Formula; Symmetry; System; Method; Remark; Result; expt.
barium hexafluoroantimonate (BaSb2F12); No. 2; v_F^0 center, 2i site at (0.24, 0.4, 0.55), F-rich conditions; r²SCAN+rVV10; -; defect formation energy 3.9 eV; -
AgBiCa; No. 186; v_Bi center, in the growth environment that most promotes this defect; r²SCAN+rVV10 with HSE06 band edges; further charges may be stable; energy of defect formation with the Fermi level at the gap centre 2.30 eV; -
Al2Te5(001); No. 12; terminated by half a plane of Te over Te and AlTe, from the bulk band edges; HSE06 hybrid DFT; -; E_vac − E_VBM 5.3 eV; -
BaLu2O4; No. 62; H_i center, in the growth environment that most promotes this defect; r²SCAN with HSE06 band edges; -; energy of defect formation with the Fermi level at the gap centre 0.81 eV; -
N2SeTe2Y4(001); No. 12; terminated by Te over Y, from the bulk band edges; r2SCAN meta-GGA; -; E_vac − E_VBM 5.5 eV; -
Cu2MgS4Si; No. 121; P_Si center; r²SCAN with HSE06 band edges; -; "ZPL for capture of a valence-band hole (initial charge state 0) 1.76 eV; Franck-Condon shift dFC for capture of a hole by a center of charge 0 0.47 eV; ⟨ħω⟩ (h⁺ capture, initial q = 0) 34 meV; lower bound on the Huang–Rhys factor S for hole capture in charge state 0 13.7; crossing-point barrier for nonradiative multiphonon hole capture by the center in charge state 0 0.88 eV; photoluminescence peak energy for radiative recombination of a valence-band hole with the defect in charge state 0 1.29 eV"; -
ZnFe2(AsO4)2(OH)2; P21/c; (001) surface, ending in O over half a plane of Fe2O2 and AsO, from the bulk band edges; r²SCAN+U; -; E_vac − E_VBM 7.3 eV; -
A15 PtV3; -; paired Pt-on-V and V-on-Pt antisites, charge: 0; r2SCAN meta-GGA; -; E_f (close antisite pair) 0.80 eV; -
LaV0.25Y0.75O3; No. 14; configurationally random alloy; HSE06 hybrid DFT; -; theoretical Eg 3.1 eV; -
GeMg2N4Sn; No. 31; v_Ge center; r²SCAN with HSE06 band edges; -; "ZPL for capture of a valence-band hole (initial charge state +1) 1.42 eV; Franck-Condon shift dFC for capture of a hole by a center of charge +1 0.49 eV; ⟨ħω⟩ (h⁺ capture, initial q = +1) 75 meV; lower bound on the Huang–Rhys factor S for hole capture in charge state +1 6.6; crossing-point barrier for nonradiative multiphonon hole capture by the center in charge state +1 0.44 eV; photoluminescence peak energy for radiative recombination of a valence-band hole with the defect in charge state +1 0.93 eV"; -
Heusler Cu2MnSn(110); -; terminated by Cu2MnSn over Cu2MnSn; r2SCAN meta-GGA; -; atom-projected moment m of the Mn atoms closest to the surface 4.18 Bohr magnetons; -
Ba7SrTi8O24; I4mm; (100) surface, ending in Ti8O16 over Ba7SrO8, from the bulk band edges; r2SCAN meta-GGA; -; E_vac − E_VBM 6.7 eV; -
Ge3Li2Tm3(001); No. 63; terminated by TmGe over Tm and, on the other side, terminated by Tm over Li; r2SCAN meta-GGA; -; "mean surface excess energy per unit area 1.37 J/m²; mean tensile surface stress τ (in-plane average) 0.6 N/m"; -
KOTl(31-1); No. 12; terminated by KOTl over KOTl; r2SCAN meta-GGA; -; "outward shift δz of outer O atoms with respect to mid-slab -0.18 angstrom; outward shift δz of outer K atoms with respect to mid-slab 0.12 angstrom; outward shift δz of outer Tl atoms with respect to mid-slab 0.16 angstrom"; -
CaMnO6Si2(11-1); No. 15; terminated by CaO over Si; r²SCAN+U; -; "filled surface-state position with respect to the VB maximum 0.20 eV; E_CBM − ESS (lowest unoccupied surface state) 0.31 eV; direction-averaged surface stress (tensile positive) 0.0 N/m"; -
cubic BAs; F-43m; As vacancy; HSE06 hybrid DFT; "v_As(-1) can rearrange into a lower defect; shallow levels aren't counted"; lowest stable charge state -1 e; -
Si2N2O; Cmc21; vacancy of Si next to interstitial H; PBE0; v_Si–H_i(-3) may not be converged; (3-/2-) CTL above the VBM 3.81 eV; -
Ba4SrO5; I4/m; interstitial H, in the growth that favours it most; r²SCAN with HSE06 band edges; -; "defect formation energy ΔHD,q (q = +1, EF = EV) -1.27 eV; defect formation energy ΔHD,q (q = -1, EF = EV) 4.15 eV"; -
cristobalite-like germanium(IV) selenide(101); No. 122; terminated by half a plane of Se over Se and Ge, from the bulk band edges; HSE06 hybrid DFT; -; E_vac − E_CBM 3.9 eV; -
magnesium cobalt sulfide (MgCo2S4); No. 227; (100)-oriented surface, terminated by half a plane of Mg over 2 S, from the bulk band edges; HSE06 hybrid DFT; -; E_vac − E_VBM 6.8 eV; -
copper indium disulfide (CuInS2); No. 33; (010)-oriented surface, terminated by S over CuIn, from the bulk band edges; HSE06 hybrid DFT; -; E_vac − E_CBM 4.5 eV; CuInS2 (chalcopyrite, I-42d): electron affinity 4.04 eV
chalcopyrite MgSnAs2; I-42d; As vacancy; HSE06 hybrid DFT; -; "(0/+) CTL above the VBM 0.61 eV; (0/+) CTL below the CBM 0.69 eV; (-/0) CTL above the VBM 0.86 eV; (-/0) CTL below the CBM 0.44 eV"; -
monoclinic CoC2O4·2H2O(001); -; terminated by 2 O over CH2, pattern: 1 of 2 that end so; r²SCAN+U+rVV10; -; direction-averaged surface stress (tensile positive) 0.6 N/m; -
Fe2MnTi3; No. 123; -; r2SCAN meta-GGA; -; "spontaneous magnetization 0.093 T; spin polarization at the Fermi level -53 %"; -